Relaxed structures from a DFT study of interstitial Mn at the Lomer edge dislocation in Si (Fd-3m)

They can include metastable forms and reference structures, such as a clean host or a free molecule. Learned potentials proposed many of the starting structures, and made any amorphous part.

The defect in the dipole's cell (MnSi560, charge +1, net moment 4 μB), relaxed in r2SCAN:
561
Lattice="19.118 -19.3038 -1.9265 19.1181 19.3038 1.9234 0 0 15.3992" pbc="T T T"
Si 19.212 -17.245 0
Si 21.226 -15.861 -0.001
Si 17.402 -15.838 0
Si 15.892 -11.687 -0.002
Si 19.63 -11.739 -0.002
Si 23.472 -11.727 -0.002
Si 12.127 -11.562 -0.001
Si 25.452 -10.361 -0.002
Si 10.197 -10.296 -0.001
Si 14.05 -10.298 -0.001
Si 17.781 -10.324 -0.001
Si 21.552 -10.343 -0.002
Si 8.28 -6.476 0
Si 12.116 -6.476 -0.001
Si 15.821 -6.315 -0.001
Si 19.52 -6.198 -0.002
Si 23.388 -6.169 -0.002
Si 31.393 -6.102 -0.002
Si 27.367 -6.022 -0.002
Si 10.198 -5.239 -0.001
Si 6.501 -5.024 0
Si 13.896 -5.025 -0.001
Si 17.568 -4.815 -0.001
Si 21.378 -4.804 -0.002
Si 25.272 -4.731 -0.002
Si 29.448 -4.684 -0.002
Si 33.412 -4.748 -0.002
Mn 28.398 -2.093 0.002
Si 9.003 -1.245 -0.001
Si 11.382 -1.246 0
Si 5.424 -0.763 0
Si 14.955 -0.763 -0.001
Si 1.564 -0.707 0
Si 18.804 -0.705 -0.001
Si 22.633 -0.665 -0.002
Si 35.943 -0.666 -0.003
Si 32.029 -0.55 -0.002
Si 26.382 -0.375 -0.003
Si 18.869 -18.588 1.926
Si 17.586 -14.484 1.925
Si 21.402 -14.491 1.924
Si 19.536 -13.105 1.924
Si 23.401 -13.129 1.923
Si 15.823 -13.003 1.921
Si 10.197 -9.017 1.925
Si 14.049 -9.015 1.924
Si 17.779 -8.989 1.924
Si 21.548 -8.954 1.923
Si 25.451 -8.924 1.921
Si 29.323 -8.919 1.922
Si 8.268 -7.749 1.925
Si 12.127 -7.75 1.924
Si 15.891 -7.626 1.924
Si 19.621 -7.564 1.924
Si 23.466 -7.566 1.925
Si 27.383 -7.473 1.921
Si 10.194 -3.994 1.925
Si 6.592 -3.725 1.925
Si 13.797 -3.726 1.925
Si 17.362 -3.462 1.924
Si 21.159 -3.439 1.925
Si 33.576 -3.363 1.928
Si 25.046 -3.338 1.915
Si 29.58 -3.193 1.902
Si 8.509 -2.477 1.925
Si 11.88 -2.478 1.925
Si 5.003 -2.096 1.926
Si 15.383 -2.095 1.924
Si 19.159 -2.046 1.924
Si 22.975 -2.009 1.927
Si 35.637 -2.018 1.925
Si 31.718 -1.912 1.923
Si 26.778 -1.755 1.892
Si 7.943 1.9 1.925
Si 12.44 1.899 1.925
Si 3.948 2.026 1.925
Si 16.432 2.028 1.926
Si 20.282 2.066 1.929
Si 34.536 2.103 1.926
Si 27.616 2.471 1.923
Si 30.99 2.451 1.916
Si 10.192 3.118 1.925
Si 6.051 3.349 1.925
Si 14.332 3.349 1.925
Si 18.271 3.446 1.926
Si 22.068 3.502 1.937
Si 25.693 3.722 1.921
Si 32.916 3.704 1.916
Si 29.311 3.981 1.915
Si 8.261 7.492 1.925
Si 12.134 7.488 1.925
Si 16.042 7.571 1.925
Si 19.878 7.571 1.926
Si 23.616 7.624 1.924
Si 27.383 7.743 1.923
Si 10.199 8.933 1.925
Si 14.065 8.933 1.925
Si 17.957 8.961 1.925
Si 21.727 8.985 1.924
Si 25.461 9.008 1.924
Si 23.696 12.989 1.923
Si 16.163 13.12 1.924
Si 20.005 13.103 1.924
Si 18.151 14.496 1.924
Si 21.95 14.488 1.924
Si 24.04 2.156 1.961
Si 21.227 -15.861 3.849
Si 17.401 -15.84 3.849
Si 15.891 -11.689 3.847
Si 19.63 -11.739 3.849
Si 23.473 -11.725 3.847
Si 12.127 -11.565 3.848
Si 25.453 -10.358 3.848
Si 10.198 -10.297 3.849
Si 14.049 -10.3 3.848
Si 17.78 -10.326 3.848
Si 21.552 -10.343 3.848
Si 12.115 -6.476 3.85
Si 19.519 -6.198 3.85
Si 23.387 -6.161 3.847
Si 27.347 -6.013 3.834
Si 31.301 -6.033 3.849
Si 10.197 -5.239 3.85
Si 13.895 -5.026 3.85
Si 17.568 -4.817 3.849
Si 21.378 -4.805 3.849
Si 25.273 -4.724 3.845
Si 9.004 -1.244 3.85
Si 14.964 -0.763 3.85
Si 12.833 0.549 3.85
Si 34.122 0.768 3.85
Si 28.123 1.246 3.848
Si 30.508 1.221 3.845
Si 10.193 4.579 3.85
Si 6.175 4.747 3.85
Si 25.609 5.022 3.848
Si 33.012 5.009 3.842
Si 29.314 5.227 3.844
Si 8.234 6.044 3.85
Si 23.68 6.311 3.848
Si 27.395 6.466 3.847
Si 31.234 6.463 3.845
Si 21.734 10.318 3.85
Si 25.464 10.29 3.849
Si 23.623 11.679 3.849
Si 22.142 15.842 3.85
Si 20.341 17.254 3.85
Si 19.212 -17.245 3.85
Si 8.279 -6.475 3.85
Si 15.821 -6.315 3.85
Si 6.498 -5.024 3.85
Si 33.37 -4.743 3.855
Si 29.332 -4.569 3.859
Si 11.384 -1.245 3.85
Si 5.422 -0.763 3.851
Si 1.559 -0.707 3.852
Si 18.826 -0.705 3.852
Si 22.688 -0.657 3.856
Si 35.931 -0.664 3.852
Si 26.616 -0.494 3.875
Si 31.997 -0.547 3.854
Si 7.552 0.549 3.85
Si 3.617 0.673 3.851
Si 16.767 0.674 3.85
Si 20.631 0.721 3.852
Si 24.481 0.792 3.862
Si 14.213 4.746 3.851
Si 18.103 4.814 3.852
Si 21.907 4.842 3.863
Si 12.154 6.042 3.851
Si 16.105 6.171 3.852
Si 19.96 6.212 3.855
Si 17.97 10.346 3.852
Si 14.084 10.356 3.858
Si 16.058 11.73 3.855
Si 19.893 11.74 3.851
Si 12.164 11.801 3.866
Si 18.342 15.862 3.851
Si 18.864 -18.59 5.774
Si 17.587 -14.484 5.773
Si 21.403 -14.49 5.773
Si 19.537 -13.105 5.773
Si 23.403 -13.127 5.773
Si 15.826 -13.001 5.774
Si 10.197 -9.018 5.774
Si 14.048 -9.017 5.774
Si 17.778 -8.991 5.774
Si 21.549 -8.951 5.772
Si 25.451 -8.918 5.77
Si 29.315 -8.911 5.77
Si 8.268 -7.75 5.775
Si 12.127 -7.751 5.774
Si 15.89 -7.628 5.774
Si 19.62 -7.565 5.774
Si 23.465 -7.562 5.772
Si 27.379 -7.462 5.768
Si 10.195 -3.993 5.774
Si 6.588 -3.723 5.775
Si 13.803 -3.724 5.774
Si 17.379 -3.46 5.774
Si 21.201 -3.434 5.774
Si 25.148 -3.332 5.773
Si 33.484 -3.341 5.776
Si 29.321 -3.088 5.771
Si 8.508 -2.477 5.774
Si 11.883 -2.478 5.775
Si 4.995 -2.097 5.775
Si 15.394 -2.096 5.774
Si 19.185 -2.05 5.774
Si 23.038 -2.015 5.774
Si 35.588 -2.018 5.774
Si 27.044 -1.888 5.768
Si 31.588 -1.895 5.775
Si 7.944 1.9 5.775
Si 12.442 1.899 5.775
Si 3.948 2.026 5.775
Si 16.439 2.027 5.775
Si 20.293 2.062 5.777
Si 24.081 2.118 5.785
Si 34.534 2.101 5.774
Si 27.622 2.477 5.775
Si 31.004 2.464 5.769
Si 10.193 3.118 5.775
Si 6.051 3.349 5.775
Si 14.335 3.348 5.776
Si 18.278 3.443 5.776
Si 22.097 3.475 5.778
Si 25.699 3.721 5.773
Si 32.925 3.712 5.77
Si 29.318 3.984 5.771
Si 8.26 7.493 5.774
Si 12.132 7.49 5.776
Si 16.043 7.569 5.779
Si 19.877 7.573 5.779
Si 23.619 7.622 5.774
Si 27.386 7.74 5.773
Si 10.197 8.937 5.775
Si 14.067 8.93 5.782
Si 17.957 8.961 5.779
Si 21.729 8.983 5.774
Si 25.464 9.006 5.774
Si 23.691 12.991 5.774
Si 16.136 13.131 5.779
Si 19.994 13.106 5.776
Si 18.134 14.497 5.776
Si 21.943 14.487 5.775
Si 19.212 -17.245 7.697
Si 21.227 -15.861 7.697
Si 17.401 -15.84 7.697
Si 15.89 -11.69 7.701
Si 19.631 -11.738 7.698
Si 23.474 -11.722 7.697
Si 12.127 -11.566 7.7
Si 25.453 -10.353 7.697
Si 10.198 -10.298 7.699
Si 14.049 -10.3 7.7
Si 17.779 -10.326 7.699
Si 21.552 -10.341 7.697
Si 8.278 -6.475 7.699
Si 12.115 -6.475 7.699
Si 15.822 -6.314 7.698
Si 19.523 -6.196 7.698
Si 23.39 -6.16 7.697
Si 27.35 -6.018 7.698
Si 31.283 -6.024 7.698
Si 10.196 -5.239 7.699
Si 6.496 -5.024 7.699
Si 13.896 -5.025 7.699
Si 17.571 -4.817 7.698
Si 21.385 -4.805 7.698
Si 25.281 -4.731 7.697
Si 33.351 -4.739 7.698
Si 29.316 -4.559 7.698
Si 9.005 -1.244 7.699
Si 11.385 -1.245 7.699
Si 5.42 -0.763 7.7
Si 14.968 -0.763 7.698
Si 1.553 -0.707 7.7
Si 18.836 -0.706 7.698
Si 22.707 -0.661 7.698
Si 35.92 -0.664 7.697
Si 26.652 -0.536 7.698
Si 31.977 -0.542 7.697
Si 7.551 0.548 7.699
Si 12.836 0.548 7.699
Si 3.615 0.672 7.7
Si 16.773 0.672 7.698
Si 20.643 0.715 7.698
Si 24.513 0.773 7.698
Si 34.111 0.767 7.697
Si 28.123 1.24 7.697
Si 30.506 1.235 7.698
Si 10.193 4.58 7.7
Si 6.175 4.748 7.699
Si 14.213 4.746 7.7
Si 18.106 4.812 7.7
Si 21.917 4.83 7.699
Si 25.61 5.022 7.698
Si 33.017 5.013 7.697
Si 29.318 5.229 7.697
Si 8.235 6.046 7.7
Si 12.153 6.043 7.7
Si 16.108 6.169 7.702
Si 19.968 6.204 7.699
Si 23.682 6.31 7.698
Si 27.397 6.465 7.698
Si 31.237 6.465 7.697
Si 21.733 10.318 7.699
Si 25.464 10.29 7.698
Si 14.067 10.374 7.7
Si 17.963 10.351 7.701
Si 16.049 11.735 7.703
Si 19.89 11.74 7.7
Si 23.622 11.678 7.699
Si 12.141 11.826 7.702
Si 22.129 15.844 7.699
Si 18.309 15.868 7.7
Si 20.323 17.253 7.699
Si 18.87 -18.588 9.621
Si 17.586 -14.484 9.622
Si 21.403 -14.49 9.622
Si 19.536 -13.105 9.622
Si 23.402 -13.127 9.622
Si 15.823 -13.003 9.627
Si 10.197 -9.017 9.624
Si 14.049 -9.015 9.623
Si 17.779 -8.989 9.623
Si 21.549 -8.951 9.623
Si 25.451 -8.918 9.625
Si 29.315 -8.912 9.625
Si 12.127 -7.75 9.623
Si 8.267 -7.75 9.624
Si 15.891 -7.626 9.623
Si 19.621 -7.564 9.622
Si 23.466 -7.562 9.622
Si 27.379 -7.462 9.627
Si 10.195 -3.993 9.624
Si 6.588 -3.723 9.624
Si 13.803 -3.724 9.623
Si 17.379 -3.46 9.622
Si 21.201 -3.434 9.622
Si 25.148 -3.332 9.622
Si 33.484 -3.341 9.62
Si 29.321 -3.088 9.624
Si 8.508 -2.477 9.623
Si 11.883 -2.478 9.624
Si 4.995 -2.097 9.624
Si 15.394 -2.096 9.623
Si 19.185 -2.05 9.623
Si 23.038 -2.015 9.621
Si 35.588 -2.018 9.62
Si 27.044 -1.888 9.626
Si 31.588 -1.895 9.62
Si 7.944 1.9 9.624
Si 12.442 1.899 9.623
Si 3.948 2.026 9.624
Si 16.439 2.026 9.622
Si 20.294 2.061 9.62
Si 24.082 2.117 9.612
Si 34.535 2.101 9.619
Si 27.623 2.477 9.62
Si 31.004 2.464 9.626
Si 10.192 3.117 9.623
Si 6.051 3.35 9.624
Si 14.335 3.347 9.623
Si 18.28 3.44 9.622
Si 22.098 3.474 9.619
Si 25.699 3.721 9.623
Si 32.925 3.712 9.624
Si 29.318 3.984 9.624
Si 8.259 7.496 9.624
Si 12.13 7.494 9.624
Si 16.038 7.574 9.623
Si 19.876 7.573 9.619
Si 23.618 7.622 9.623
Si 27.386 7.74 9.623
Si 10.194 8.942 9.624
Si 14.06 8.939 9.624
Si 17.956 8.961 9.622
Si 21.729 8.983 9.623
Si 25.463 9.006 9.623
Si 23.689 12.992 9.623
Si 16.124 13.138 9.624
Si 19.988 13.108 9.623
Si 18.125 14.498 9.624
Si 21.938 14.487 9.623
Si 19.212 -17.245 11.547
Si 21.227 -15.861 11.547
Si 17.402 -15.838 11.546
Si 15.892 -11.687 11.549
Si 19.63 -11.739 11.547
Si 23.473 -11.725 11.547
Si 12.127 -11.562 11.548
Si 25.453 -10.359 11.547
Si 10.197 -10.296 11.549
Si 14.05 -10.298 11.548
Si 17.781 -10.324 11.548
Si 21.552 -10.343 11.547
Si 8.278 -6.475 11.549
Si 12.115 -6.475 11.548
Si 15.821 -6.314 11.548
Si 19.519 -6.198 11.546
Si 23.387 -6.161 11.548
Si 31.301 -6.033 11.547
Si 10.196 -5.239 11.548
Si 6.497 -5.024 11.548
Si 13.895 -5.025 11.548
Si 17.569 -4.816 11.547
Si 21.379 -4.805 11.546
Si 25.273 -4.724 11.549
Si 33.37 -4.744 11.541
Si 29.331 -4.569 11.537
Si 9.004 -1.244 11.548
Si 11.384 -1.245 11.548
Si 5.422 -0.763 11.548
Si 14.964 -0.763 11.547
Si 1.559 -0.707 11.548
Si 18.826 -0.705 11.545
Si 22.688 -0.658 11.54
Si 35.931 -0.664 11.542
Si 26.617 -0.494 11.52
Si 31.997 -0.546 11.54
Si 7.552 0.549 11.548
Si 12.833 0.549 11.548
Si 3.617 0.672 11.549
Si 16.767 0.674 11.547
Si 20.632 0.72 11.545
Si 24.482 0.792 11.535
Si 34.122 0.768 11.544
Si 28.123 1.246 11.547
Si 10.193 4.58 11.548
Si 6.175 4.748 11.548
Si 14.212 4.746 11.547
Si 18.104 4.812 11.545
Si 21.907 4.841 11.534
Si 25.61 5.022 11.547
Si 8.234 6.046 11.548
Si 12.152 6.043 11.547
Si 16.106 6.169 11.545
Si 19.961 6.211 11.542
Si 23.681 6.31 11.547
Si 27.396 6.466 11.549
Si 31.234 6.463 11.55
Si 17.965 10.348 11.546
Si 21.732 10.319 11.546
Si 25.463 10.29 11.547
Si 14.067 10.373 11.548
Si 16.05 11.733 11.545
Si 19.889 11.74 11.547
Si 23.621 11.679 11.547
Si 12.141 11.826 11.546
Si 22.129 15.844 11.548
Si 18.309 15.868 11.547
Si 20.323 17.253 11.547
Si 27.347 -6.013 11.561
Si 30.508 1.222 11.55
Si 33.012 5.009 11.552
Si 29.314 5.226 11.551
Si 24.04 2.156 13.435
Si 18.875 -18.587 13.473
Si 17.585 -14.485 13.473
Si 21.402 -14.491 13.472
Si 19.536 -13.105 13.472
Si 23.401 -13.129 13.472
Si 15.825 -13.001 13.473
Si 10.197 -9.016 13.473
Si 14.049 -9.014 13.473
Si 17.779 -8.988 13.473
Si 21.548 -8.954 13.472
Si 25.451 -8.924 13.474
Si 29.323 -8.92 13.473
Si 8.268 -7.749 13.474
Si 12.127 -7.749 13.473
Si 15.891 -7.626 13.473
Si 19.621 -7.564 13.472
Si 23.466 -7.566 13.47
Si 27.383 -7.473 13.474
Si 10.194 -3.994 13.474
Si 6.592 -3.725 13.473
Si 13.797 -3.726 13.473
Si 17.363 -3.462 13.472
Si 21.16 -3.439 13.471
Si 33.575 -3.363 13.468
Si 25.048 -3.339 13.479
Si 29.576 -3.191 13.494
Si 8.509 -2.477 13.473
Si 11.88 -2.478 13.474
Si 5.003 -2.096 13.474
Si 15.384 -2.095 13.473
Si 19.16 -2.046 13.473
Si 22.976 -2.009 13.469
Si 35.636 -2.018 13.469
Si 31.717 -1.912 13.472
Si 26.781 -1.756 13.503
Si 7.943 1.9 13.473
Si 12.439 1.899 13.473
Si 3.948 2.026 13.474
Si 16.432 2.028 13.471
Si 20.282 2.065 13.468
Si 34.536 2.103 13.468
Si 27.616 2.471 13.471
Si 30.99 2.451 13.479
Si 10.191 3.118 13.473
Si 6.051 3.35 13.473
Si 14.331 3.349 13.472
Si 18.271 3.445 13.471
Si 22.068 3.502 13.46
Si 25.693 3.721 13.475
Si 32.916 3.703 13.479
Si 29.311 3.981 13.48
Si 8.26 7.493 13.474
Si 12.132 7.49 13.473
Si 16.043 7.568 13.47
Si 19.878 7.57 13.47
Si 23.616 7.624 13.471
Si 27.384 7.743 13.472
Si 10.197 8.936 13.473
Si 14.067 8.929 13.466
Si 17.958 8.959 13.47
Si 21.728 8.984 13.471
Si 25.461 9.007 13.472
Si 23.691 12.99 13.471
Si 16.136 13.13 13.469
Si 19.993 13.106 13.471
Si 18.134 14.497 13.471
Si 21.942 14.487 13.472
Si 7.553 0.549 15.399
Si 12.829 0.55 15.398
Si 3.62 0.673 15.399
Si 16.755 0.677 15.398
Si 20.601 0.726 15.398
Si 34.139 0.774 15.397
Si 24.325 0.888 15.397
Si 28.088 1.22 15.397
Si 30.499 1.19 15.397
Si 10.193 4.579 15.399
Si 6.174 4.747 15.399
Si 14.213 4.745 15.398
Si 18.103 4.813 15.398
Si 21.91 4.839 15.398
Si 25.604 5.025 15.397
Si 33.014 5.013 15.397
Si 29.313 5.235 15.397
Si 8.234 6.044 15.398
Si 12.154 6.042 15.398
Si 16.105 6.171 15.398
Si 19.962 6.21 15.398
Si 23.677 6.314 15.397
Si 27.392 6.469 15.397
Si 31.235 6.468 15.397
Si 17.971 10.345 15.396
Si 21.734 10.318 15.397
Si 25.464 10.29 15.397
Si 14.084 10.355 15.39
Si 16.058 11.729 15.393
Si 19.893 11.74 15.397
Si 23.622 11.679 15.397
Si 12.164 11.8 15.382
Si 22.142 15.842 15.397
Si 18.342 15.862 15.397
Si 20.341 17.254 15.397
